First-principles data

B2GP-PLYP-D3(BJ)//ωB97X-D3(BJ) predicts that ion-pair production in the gas phase (e + SbCl₂Br → SbClBr⁺ + Cl⁻ + e) (remark: not checked against measurements) has an Eth (thermochemical, 0 K) of 7.94 eV.

B2GP-PLYP-D3(BJ)//ωB97X-D3(BJ) predicts that the gas-phase ion-pair formation e⁻ + SiF3(dmp) → SiF2(dmp)⁺ + F⁻ + e⁻ (dmp: 3-dimethylaminopropyl) (remark: not checked against measurements) has an Eth (thermochemical, 0 K) of 7.82 eV.

PBE0-D3(BJ)//ωB97X-D3(BJ) predicts that the gas-phase dissociative electron attachment e⁻ + SiMe2(NEt2) → SiMe2⁻ + NEt2 (remark: not checked against measurements) has an Eth (thermochemical, 0 K) of 2.38 eV.

B2GP-PLYP-D3(BJ)//ωB97X-D3(BJ) predicts that ion-pair production in the gas phase (e + SnF₄(AsH₃) → SnF₃(AsH₃)⁺ + F⁻ + e) (remark: not checked against measurements) has an Eth (thermochemical, 0 K) of 8.94 eV.

PBE0-D3(BJ)//ωB97X-D3(BJ) predicts that the gas-phase dissociative ionization e⁻ + GePhCl3 → GePhCl2⁺ + Cl + 2 e⁻ (remark: not checked against measurements) has an Eth (thermochemical, 0 K) of 11.12 eV.

CCSD(T)//ωB97X-D3(BJ) predicts that the gas-phase dissociative ionization e⁻ + Rh(CO)(PF3) → Rh(PF3) + CO⁺ + 2 e⁻ (remark: not checked against measurements; some of this molecule's thresholds have a large triples correction) has an Eth (thermochemical, 0 K) of 15.47 eV.

CCSD(T)//ωB97X-D3(BJ) predicts that the electron-impact fragmentation of InH₂(PH₃) gas into the anion InH₂⁻ and the cation PH₃⁺ (remark: not checked against measurements) has an Eth (thermochemical, 0 K) of 8.72 eV.

ωB97M-V//ωB97X-D3(BJ) predicts that the gas-phase dissociative electron attachment e⁻ + AlH2(iBu) → AlH(iBu)⁻ + H (remark: not checked against measurements) has an Eth (thermochemical, 0 K) of 2.56 eV.

PBE0-D3(BJ)//ωB97X-D3(BJ) predicts that dissociative ionization of gas-phase SiCl(NH₃) by electron impact to give Si(NH₃)⁺ + Cl + 2e⁻ (remark: not checked against measurements) has an Eth (thermochemical, 0 K) of 10.81 eV.

PBE0-D3(BJ)//ωB97X-D3(BJ) gives the gas-phase dissociative electron attachment e⁻ + ZnMe(OEt) → ZnMe + OEt⁻ (remark: not checked against measurements) an Eth (thermochemical, 0 K) of 2.03 eV.

ωB97M-V//ωB97X-D3(BJ) gives the gas-phase dissociative electron attachment e⁻ + MoF2(NH2) → MoF2 + NH2⁻ (remark: not checked against measurements) an Eth (thermochemical, 0 K) of 3.08 eV.

r2SCAN-D4//ωB97X-D3(BJ) predicts that the gas-phase dissociative electron attachment e⁻ + CuI → Cu⁻ + I (remark: not checked against measurements; includes a large, rough spin-orbit shift) has an Eth (thermochemical, 0 K) of 1.60 eV.

r2SCAN-D4//ωB97X-D3(BJ) predicts that dissociative ionization of gas-phase NbI₃ by electron impact to give NbI₂⁺ + I + 2e⁻ (remark: not checked against measurements; includes a large, rough spin-orbit shift) has an Eth (thermochemical, 0 K) of 10.57 eV.

B2GP-PLYP-D3(BJ)//ωB97X-D3(BJ) predicts that electron-impact dissociative attachment of CF₃OCF=CF₂ gas producing CF₃OCFCF + F⁻ (parent molecule: perfluoro(methyl vinyl ether)) (remark: not checked against measurements) has an Eth (thermochemical, 0 K) of 2.05 eV.

B2GP-PLYP-D3(BJ)//ωB97X-D3(BJ) predicts that the gas-phase dissociative electron attachment e⁻ + Hf(OMe)4 → Hf(OMe)3⁻ + OCH3 (remark: not checked against measurements) has an Eth (thermochemical, 0 K) of 4.79 eV.

CCSD(T)//ωB97X-D3(BJ) predicts that the gas-phase ion-pair formation e⁻ + BH2Et → BHEt⁺ + H⁻ + e⁻ (remark: not checked against measurements) has an Eth (thermochemical, 0 K) of 10.57 eV.

B2GP-PLYP-D3(BJ)//ωB97X-D3(BJ) predicts that the gas-phase ion-pair formation e⁻ + TiMe2 → TiMe⁺ + CH3⁻ + e⁻ (remark: not checked against measurements) has an Eth (thermochemical, 0 K) of 9.02 eV.

CCSD(T)//ωB97X-D3(BJ) predicts that the reaction InH₂(OH₂)(g) + e⁻ → InH(OH₂)⁻(g, weakly bound fragment complex) + H(g) (remark: not checked against measurements) has an Eth (thermochemical, 0 K) of 1.02 eV.

CCSD(T)//ωB97X-D3(BJ) predicts that dissociative ionization of gaseous AlH₂(NCO) to AlH₂⁺ + NCO + 2e⁻ by electron impact (remark: not checked against measurements) has an Eth (thermochemical, 0 K) of 12.46 eV.

PBE0-D3(BJ)//ωB97X-D3(BJ) predicts that dissociative electron ionisation of an isolated Zr(O)H₂ molecule giving neutral ZrH₂, O⁺ and 2 outgoing electrons (remark: not checked against measurements) has an Eth (thermochemical, 0 K) of 21.50 eV.

PBE0-D3(BJ)//ωB97X-D3(BJ) predicts that ion-pair production in the gas phase (e + GeCl₂I₂ → GeCl₂I⁺ + I⁻ + e) (remark: not checked against measurements) has an Eth (thermochemical, 0 K) of 7.63 eV.

ωB97M-V//ωB97X-D3(BJ) gives the gas-phase dissociative electron attachment e⁻ + RuCpCl(CO)2 → RuCp(CO)2 + Cl⁻ (remark: not checked against measurements) an Eth (thermochemical, 0 K) of -0.21 eV.

r2SCAN-D4//ωB97X-D3(BJ) gives dissociative ionization of gaseous ZnCl₂(PH₃) to ZnCl₂⁺ + PH₃ + 2e⁻ by electron impact (remark: not checked against measurements) an Eth (thermochemical, 0 K) of 11.71 eV.

PBE0-D3(BJ)//ωB97X-D3(BJ) predicts that the gas-phase dissociative ionization e⁻ + NiHBr → NiH⁺ + Br + 2 e⁻ (remark: not checked against measurements) has an Eth (thermochemical, 0 K) of 11.44 eV.